Calculated properties

DFT (r2SCAN) predicts that P incorporated on the Cu sublattice (P_Cu) (site 2 of 2) in famatinite-type Cu3AsSe4 (on 1 of 12 sublattice sites) has a density of states within about 0.4 eV of the Fermi level of 0.386 states/eV per atom.
r2SCAN+SOC predicts that the (110) surface of Nb2VAu (P4/mmm) (9.1 Å film) has a surface energy of 1.97 J/m².
WC gives TiMo3 (Immm) a density of states within about 0.4 eV of the Fermi level of 0.710 states/eV per atom.
SCAN+rVV10 gives Sc2SbS (Pnma) a computed band gap of 0.00 eV.
AM05 predicts that a neutral Ti-on-Al antisite in Ti2Al (P-62m) (36-atom cell) has a density of states within about 0.4 eV of the Fermi level of 0.870 states/eV per atom.
PBEsol+DMFT gives TiNbCo4Al2 (P4/mmm) a largest lasting moment of a d shell in the paramagnet of 0.455 μB, a largest instantaneous moment of a d shell of 1.704 μB and a mass enhancement of the quasiparticles of 1.843.
DFT (PBEsol) gives AgCuAl4 (P3m1) a lowest optical phonon at the zone centre (negative if imaginary) of 65.98 cm⁻¹.
MACE-MPA-0 (machine-learned potential) predicts that Pt2Pd8Sn (C2/m) has a bulk modulus of 168 GPa.
hybrid DFT (HSE06) gives a Rb2AgNbS4(0 1 0) slab (Fddd) (16.9 Å thick) an ionization potential of 5.45 eV.
MACE-MPA-0 (machine-learned potential) predicts that a neutral Ti vacancy in TiTa5C3 (R3) (36-atom cell, from the pure elements) has a formation energy of 4.52 eV.
DFT (PBEsol) gives Ca3YPd4 (P4/mmm) a lattice constant a of 3.473 Å, a lattice constant c of 13.89 Å, a density of 6.292 g/cm³, a mean distance to the nearest neighbour of 2.973 Å and a mean distance from Y to its 8 nearest neighbours of 2.931 Å.
hybrid DFT (HSE06) gives the (010) surface of Ti2HfMoC4 (C2/m) (4.6 Å film) a density of states within about 0.2 eV of the Fermi level of 0.272 states/eV per atom.
MACE-MPA-0 (machine-learned potential) predicts that a RhBi4(1 1 0) slab (P4/nbm) (6.6 Å thick) has a surface energy of 0.43 J/m².
hybrid DFT (HSE06) predicts that Ni incorporated on the Pd sublattice (Ni_Pd) (site 3 of 3) in tetragonal palladium sulfide (on 1 of 16 sublattice sites) has a substitution energy of 0.08 eV.
DFT (PBEsol) predicts that a neutral B interstitial defect (B_i) in BaPtCu (P-6m2) (supercell size: 24 atoms, reference: pure elements) has a formation energy of 1.22 eV.
DFT (PBEsol) predicts that Sc3Ru3ZnGa8 (R3m) (intermediate defect pair) (remark: doubtful: the cell, or its vacuum, may be too small for this result) has an interaction energy of the pair (negative for attraction) of 0.291 eV.
DFT (PBEsol) gives a sodium zinc arsenate(1 0 0) slab (I-4) (10.2 Å thick) a computed band gap of 2.60 eV.
r2SCAN+rVV10 gives a PtNi3(10-10) slab (R-3m) (5.3 Å thick) a work function of 4.82 eV.
DFT (PBEsol) gives a La3Pt3Ni(1 0 0) slab (Imm2) (10.1 Å thick) a surface energy of 1.24 J/m².
PET-OMAD-S (machine-learned potential) gives neutral antisite Ca on the Pd sublattice (Ca_Pd) in Ca2Pd3Si (R-3m) (supercell size: 24 atoms, reference: pure elements) a formation energy of 2.52 eV.
DFT (PBEsol) predicts that a neutral Zr vacancy (6-fold site) in Zr3N4 (R-3m) (28-atom cell) (remark: doubtful) has a net spin moment of the cell of 0.000 μB.
DFT (r2SCAN) predicts that a neutral vacant Nb site (Va_Nb) in ordered Ta0.5Nb0.5N (P-3m1) (supercell of 36 atoms) has a density of states within about 0.4 eV of the Fermi level of 0.320 states/eV per atom.
PET-OMat-S (machine-learned potential) predicts that a strontium titanate(10-11) slab (R-3) (8.9 Å thick) has a surface energy of 0.59 J/m².
PET-OMat-S (machine-learned potential) gives In2SnSe3 (P21/m) a shear modulus (Hill average) of 6.51 GPa, a Young's modulus (Hill average) of 16.32 GPa and a Poisson's ratio (Hill average) of 0.253.